Simulation summary

- CdBeSe₂ (I4̄2d): HSE p-type Fermi surface complexity factor calculated with the HSE06 hybrid functional 0.9, HSE06 hole effective mass along the lightest direction 0.58 m_0, HSE06 hole effective mass along the heaviest direction 0.73 m_0, smallest HSE06 direct gap between the top two valence bands near the band edge 0.04 eV, assured hole Fermi surface complexity factor (HSE06) 0.9, assured hole DOS mass mdh calculated with the HSE06 hybrid functional 0.65 m_0